First-principles data

With HSE06 on r2SCAN geometries, we obtain for O_N at the (111) intrinsic stacking fault in gallium mononitride in F-43m (charge state +1) (remark: not checked against measurements) a dopant segregation energy at the site closest to the fault plane, taken from the side of the polar fault with the lower dopant energy, negative values meaning segregation is favored of 0.105 eV and a minimum segregation energy over sites near the planar fault, for the side of the polar fault on which the defect has the lower energy, negative if bound to the fault of -0.009 eV. With B3LYP-D4/C-PCM, we obtain for Ge-H bond cleavage in GeH(SiH3)(OH)-H (SiGe cluster model) by aqueous HF2⁻ (associative attack at 1 molar etchant, with 3 more water molecules included explicitly) (remark: this method missed its lab check; ωB97M-V's barriers for Ge and SiGe are far above those from measured etch rates) a free-energy increase ΔG at 25 °C between the two states identified by ωB97M-V as setting the barrier of 122.0 kJ/mol. Calculations on the aqueous cleavage of the Ga-Sb bond of Ga(OH)2(H2O)-SbH2 (a cluster model of GaSb) by HCl (3 further explicit waters, etchant at 1 mol/L, its parts already together, a path on which the metal first binds the new group) with PBE0-D3(BJ)/SMD//B3LYP-D4 (remark: this method missed its lab check; includes the metal's uptake of water; the metal may hold too few waters) yield a Gibbs free energy of association of the separated reactants into the reactant complex at 25 °C of -34.2 kJ/mol, a ΔG‡(TS1) vs. separated reactants (Ga–Cl formation, 25 °C) of -13.2 kJ/mol, a G_rel of the 1st intermediate (intact bond, new metal-bound group other than H2O, T = 25 °C, referenced to separated reactants) of -56.4 kJ/mol, a relative Gibbs energy of TS2 (2 H transfers, 25 °C, separated reactants = 0) of 36.5 kJ/mol, a Gibbs free energy of the second intermediate (bond intact, new non-water ligand on the metal) relative to the separated reactants at 25 °C of 12.1 kJ/mol and a Gibbs energy of the third transition state relative to the separated reactants (Ga-O forms and Ga-Sb breaks, 25 °C) of 24.0 kJ/mol. With HISS, we obtain for interstitial molecular O2 in amorphous InGaZnO4 (at a site beside a void where it rests at charge 0 as a triplet O2 molecule, with O bonded to Zn at 2.47 Å, and O bonded to In at 2.52 Å, In at 2.59 Å) (remark: a learned potential made the glass; not checked against measurements, and a related check on crystals missed; one site in one model) a U_eff of 0.19 eV.